First-principles data

Within r2SCAN, MnRhIr2 (I4/mmm) is found to have a plasma frequency of 5.48 eV, a rms Fermi velocity of 4.06 ×10⁵ m/s, a resistivity times mean free path of 7.42 ×10⁻¹⁶ Ω m², a lowest plasma frequency of 4.20 eV, a highest plasma frequency of 6.02 eV and a resistivity times mean free path along best axis of 6.36 ×10⁻¹⁶ Ω m².
Within r2SCAN, Ni2Pd3Cu (P4/mmm) is found to have a plasma frequency of 6.03 eV, a rms Fermi velocity of 3.91 ×10⁵ m/s, a resistivity times mean free path of 7.58 ×10⁻¹⁶ Ω m², a lowest plasma frequency of 5.75 eV, a highest plasma frequency of 6.17 eV and a resistivity times mean free path along best axis of 6.74 ×10⁻¹⁶ Ω m².
Within r2SCAN, HoPtGe (Pnma) is found to have a plasma frequency of 4.05 eV, a rms Fermi velocity of 5.60 ×10⁵ m/s, a resistivity times mean free path of 17.7 ×10⁻¹⁶ Ω m², a lowest plasma frequency of 3.46 eV, a highest plasma frequency of 4.94 eV and a resistivity times mean free path along best axis of 11.8 ×10⁻¹⁶ Ω m².
Within r2SCAN, CaGaGe (C2/m) is found to have a plasma frequency of 3.30 eV, a rms Fermi velocity of 6.32 ×10⁵ m/s, a resistivity times mean free path of 31.1 ×10⁻¹⁶ Ω m², a lowest plasma frequency of 2.80 eV, a highest plasma frequency of 4.12 eV and a resistivity times mean free path along best axis of 22.6 ×10⁻¹⁶ Ω m².
Sr2MnO3Br (P4/nmm) was studied in r²SCAN+U+rVV10, where its plasma frequency equals 1.05 eV, its rms Fermi velocity equals 2.23 ×10⁵ m/s, its resistivity times mean free path equals 123 ×10⁻¹⁶ Ω m², its lowest plasma frequency equals 0.21 eV, its highest plasma frequency equals 1.28 eV and its resistivity times mean free path along best axis equals 85.0 ×10⁻¹⁶ Ω m².
SrMgPt2Ga (I-4m2) was studied in r2SCAN, where its plasma frequency equals 5.20 eV, its rms Fermi velocity equals 7.30 ×10⁵ m/s, its resistivity times mean free path equals 14.1 ×10⁻¹⁶ Ω m², its lowest plasma frequency equals 5.13 eV, its highest plasma frequency equals 5.34 eV and its resistivity times mean free path along best axis equals 13.6 ×10⁻¹⁶ Ω m².
Y6SiTe5 (C2/m) was studied in r²SCAN+rVV10, where its plasma frequency equals 3.28 eV, its rms Fermi velocity equals 4.95 ×10⁵ m/s, its resistivity times mean free path equals 23.6 ×10⁻¹⁶ Ω m², its lowest plasma frequency equals 3.10 eV, its highest plasma frequency equals 3.44 eV and its resistivity times mean free path along best axis equals 21.9 ×10⁻¹⁶ Ω m².
Within r2SCAN, Mg3Pd2Hg3 (P-62m) is found to have a plasma frequency of 5.70 eV, a rms Fermi velocity of 9.95 ×10⁵ m/s, a resistivity times mean free path of 16.3 ×10⁻¹⁶ Ω m², a lowest plasma frequency of 5.63 eV, a highest plasma frequency of 5.73 eV and a resistivity times mean free path along best axis of 15.2 ×10⁻¹⁶ Ω m².